| Compound | Symmetry | Functional | Volume [Å³/atom] |
|---|---|---|---|
| Zn4SSeTe2 | Amm2 | SevenNet-l3i5 (machine-learned potential) | 26 |